Simulation summary

β-Si3N4(0001) with 6.0 NH2 and 6.0 NH per nm², reaction N-H* + Ru(EtCp)(dmpd) → N-Ru(EtCp)* + Hdmpd (first ligand exchange; dmpd = 2,4-dimethylpentadienyl), 1.50 nm² cell
functional: transition-state theory on HSE06-D3(BJ)//r2SCAN+rVV10
remark: r2SCAN+rVV10 missed its lab check on barriers; the products lie above the transition state
log10 of the rate constant of crossing the barrier in s⁻¹ (from the adsorbed state, 100 °C): -12.0
log10 of the rate constant of crossing the barrier in s⁻¹ (from the adsorbed state, 200 °C): -6.8
log10 of the rate constant of crossing the barrier in s⁻¹ (from the adsorbed state, 300 °C): -3.3
log10 of the rate constant of crossing the barrier in s⁻¹ (from the adsorbed state, 400 °C): -0.9

gas-phase dissociative ionization e⁻ + ZrCl3(acac) → ZrCl3⁺ + acac + 2 e⁻, acac: acetylacetonato
functional: PBE0-D3(BJ)//ωB97X-D3(BJ)
remark: not checked against measurements
thermochemical threshold energy at 0 K: 12.88 eV

AlMeCl2 adsorbed on Ru(0001), with a quarter layer of O in hcp hollows (2×2), coverage 0.99 per nm², intact
functional: r2SCAN+rVV10
deformation energy of the surface: 0.36 eV
deformation energy of the adsorbate: 0.84 eV
interaction energy of the deformed adsorbate and surface: -3.69 eV
nonlocal dispersion term of the adsorption energy: -0.53 eV

baddeleyite (zirconia), Cr_Zr, in its lowest form at each charge
functional: DD-r2SCAN
remark: not checked against measurements
relaxation volume (charge 0): -3.7 Å³

gas-phase reaction Zr(NCO)(NMe2)3 → Zr(NMe2)3 + NCO
functional: r2SCAN-D4//PBE0-D3(BJ)
remark: not checked against measurements
bond dissociation enthalpy at 298 K: 512.3 kJ/mol

monoclinic HZO [Pc], Mg_Hf, polar orthorhombic phase, Hf and Zr in alternate (001) planes, charge -1, spin 1/2, about C1 symmetry, nucleus: O with 2 Zr at 2.05 to 2.14 Å and 1 Hf at 2.14 Å, 2.79 Å from the atom with the most spin
functional: HSE06
net p spin on the atom (in its PAW sphere): 0.019 electrons

reaction [MoO₂(OH)₂(H₂O)] + C₉H₇NO ⇌ [MoO₂(C₉H₆NO)(OH)(H₂O)] + H₂O in aqueous solution, ligand, in any protonation state: 8-hydroxyquinolinate
functional: ωB97M-V/C-PCM//B3LYP-D4 with no outer waters
remark: not checked against measurements, and ωB97M-V/SMD's mean absolute error on binding constants is 8.1 log units
log10 of the equilibrium constant at 25 °C: 7.3

rutile tin dioxide, C_O
functional: r²SCAN
unpaired electrons (charge +6): 0.0
unpaired electrons (charge +4): 0.0
unpaired electrons (charge +3): 1

Sc-substituted wurtzite GaN (41.7% cation-site substitution), (0001) film at -1% biaxial strain, one quasi-random Ga28Sc20N48 cell, uniform polarization reversal through the layered hexagonal structure
functional: PBEsol
remark: the same calculation in r2SCAN+rVV10 missed its lab check; real films switch at far lower fields
intrinsic coercive field from the path's steepest slope (forward): 23.4 MV/cm
intrinsic coercive field from the path's steepest slope (backward): 23.3 MV/cm

B19 AuCd [Pmma], r2SCAN structure, axes b < a < c
functional: LAK + Boltzmann transport with a constant mean free path
remark: the same calculation in r2SCAN missed its lab check; the mean Hall coefficient's sign depends on the scattering that is assumed
ordinary weak-field Hall coefficient at 295 K (negative if electron-like) (field along a): 0.522 ×10⁻¹⁰ m³/C
ordinary weak-field Hall coefficient at 295 K (negative if electron-like) (field along b): -0.361 ×10⁻¹⁰ m³/C
ordinary weak-field Hall coefficient at 295 K (negative if electron-like) (field along c): 0.408 ×10⁻¹⁰ m³/C
ordinary weak-field Hall coefficient at 295 K (negative if electron-like) (averaged over directions): 0.190 ×10⁻¹⁰ m³/C

amorphous In-Ga oxide (In:Ga = 1:2), In atom (bonded to 6 O at 2.12 to 2.28 Å), defect-free, quenched sample 1
functional: LAK on r2SCAN geometries
remark: such values missed their lab check, which had only other elements; a learned potential made the glass
quadrupole coupling C_Q of ¹¹⁵In: 154 MHz

reaction Ir(EtCp)(chd)* → Ir(EtCp)* + chd* on Ir(111) precovered with 1.2 (EtCp) per nm², 1.61 nm² cell, chd: 1,3-cyclohexadiene
functional: harmonic transition-state theory on optB88-vdW//rev-vdW-DF2
remark: the same calculation in rev-vdW-DF2 missed its lab check on clean surfaces' barriers; may be too fast, as any rise to the separated fragments isn't counted
log10 of the forward rate constant in s⁻¹ (200 °C): -16.1
log10 of the forward rate constant in s⁻¹ (300 °C): -11.3
log10 of the forward rate constant in s⁻¹ (400 °C): -7.9
log10 of the reaction probability per collision from the gas (300 °C, if the layer doesn't block it): -18.7

TiCl4 adsorbed on chlorinated α-Al2O3(0001), with 5.1 terminal Cl and 5.1 bridging OH per nm², coverage 0.73 per nm², intact
functional: r2SCAN+rVV10
remark: not checked against measurements
adsorption energy (negative if bound): -0.26 eV

MgO [Fm-3m], Er on Mg's site, charge +1
functional: PBEsol
on-site force constant of Er (in any direction): 22.8 eV/Å²

hydrogen interstitial defect in amorphous In-Ga-Zn oxide of metal composition In:Ga:Zn = 4:1:1, 174-atom sample no. 4, Fermi level at the conduction band minimum, against ½H2
functional: r²SCAN
remark: a learned potential made the glass; the activation energy is too high, to judge by measurements
lowest formation energy plus long-range migration barrier (charge +1): -0.25 eV

reaction cyclo[CH2CH2CH2CH2CH2CH]* → cyclo[CH2CH2CH2CH2CHCH]* + H* on Al-terminated γ-TiAl(110)
functional: optB88-vdW//rev-vdW-DF2
remark: not checked against measurements
reaction energy (each species adsorbed separately): -0.10 eV

clean (110) facet of W, reaction [C5H14NSi]* + Mo(NMe2)4 → NMe2* + [C5H14NSi]Mo(NMe2)3* (Mo(NMe2)4 = tetrakis(dimethylamido)molybdenum) at a full inhibitor layer of (dimethylamino)trimethylsilane (bound by SiMe3(NMe2) → SiC5H14N* + ½ H2; 2.0 per nm²), 1.48 nm² cell, gas at 10 Pa
functional: transition-state theory on optB88-vdW//r2SCAN+rVV10
remark: not checked against measurements; with estimated vibrations
log10 of the rate constant of the reaction from the adsorbed state in s⁻¹ (250 °C): -17.1

Ru/o-Hf₀.₅Zr₀.₅O₂/Ru stack in short circuit ((111)-oriented Pca2_1 film, (0001)-oriented metal), 6 cation planes thick, ordered alloy, hcp Ru strained to fit the film, abrupt single-domain model, polarization counted from cubic fluorite, with 1/2 N added for each outermost cation at its top interface
functional: PBEsol with a finer k-mesh on r2SCAN+rVV10 geometries
remark: not checked against measurements
energy difference between the polarities (polarized up minus down): -0.45 J/m²

gaseous RuFCl⁻, anion of: chlorofluororuthenium
functional: ωB97M-V//ωB97X-D3(BJ)
ground-state spin multiplicity: 4

isolated slab with 5 metal-atom layers built from bulk antipolar Pbca HfO₂ in the (211) orientation, indexed on a 10.0 × 5.2 × 5.0 Å cell, with 8 H2O taken up on each face per 89 Å² cell
functional: r2SCAN+rVV10
remark: not checked against measurements
surface stress along the cell's 7.25 Å edge (positive if tensile): 0.76 N/m
surface stress perpendicular to the cell's 7.25 Å edge (positive if tensile): 0.21 N/m
magnitude of the shear surface stress along the cell's 7.25 Å edge: 0.06 N/m

F-loss channel forming MoF₄Cl⁻ in DEA to gaseous MoF₅Cl
functional: CCSD(T)//ωB97X-D3(BJ)
remark: not checked against measurements; some of this molecule's thresholds have a large triples correction
thermochemical threshold energy at 0 K: -0.26 eV

interstitial atom of Ga sitting inside the free-standing GaTe monolayer
functional: r2SCAN+rVV10
remark: the same atoms are lower as another defect; one charge is never the lowest in HSE06 (negative U); such values missed their lab check
transition level above valence band (+1/0): 1.21 eV
transition level below conduction band (+1/0): 0.64 eV
transition level relative to the vacuum level (+1/0): -4.33 eV
transition level above valence band (0/-1): 1.21 eV
transition level below conduction band (0/-1): 0.63 eV
transition level relative to the vacuum level (0/-1): -4.32 eV

phi-AgIn₂ [I4/mcm]
functional: RPBE + Boltzmann transport
remark: the same calculation in r2SCAN missed its lab check
phonon-limited resistivity at 673 K (along a): 34.6 μΩ cm
phonon-limited resistivity at 673 K (along c): 41.4 μΩ cm
phonon-limited resistivity at 673 K (averaged over directions): 36.6 μΩ cm

OH-terminated amorphous SiO₂ (4.1 OH nm⁻²), MoOCl4 adsorbed on a full inhibitor layer of trimethoxy(propyl)silane (bound by Si(nPr)(OMe)3 + H* → SiC5H13O2* + CH4O; 2.8 per nm²), 1.45 nm² cell
functional: transition-state theory on HSE06-D3(BJ)//r2SCAN+rVV10
remark: not checked against measurements; one patch of a glass that a learned potential made; the slab has a lower form; with estimated vibrations
log10 of the rate constant of molecular desorption in s⁻¹ (250 °C): 12.0
log10 of the rate constant of molecular desorption in s⁻¹ (400 °C): 13.1